Simulation summary

trigonal Sb<sub>2</sub>Te<sub>3</sub>(0001) surface (space group P-3m1), top layer Te, then Sb, from the bulk band edges by HSE06 -> E<sub>vac</sub> − E<sub>CBM</sub> 4.2 eV